First-principles data

With r2SCAN meta-GGA, we obtain for an H atom (neighbours Zn at 1.59 Å (which has 3 O), Zn at 1.68 Å (3 O); nearest O at 2.51 and 2.57 Å) at an O vacancy holding one H (charge 0; as H on metal; the missing O was bonded to 2 In and 2 Zn; nearest metals Zn at 1.7 Å, Zn at 1.7 Å, In at 2.7 Å, Ga at 3.0 Å and In at 3.2 Å) in amorphous InGaZnO<sub>4</sub> cooled from the melt at 270 K/ps (remark: a learned potential made the glass; the structure isn't a minimum in HSE06; it may ionize in a larger cell; this form is never the stable one in HSE06) a local s spin magnetization inside the PAW sphere of 0.003 electrons.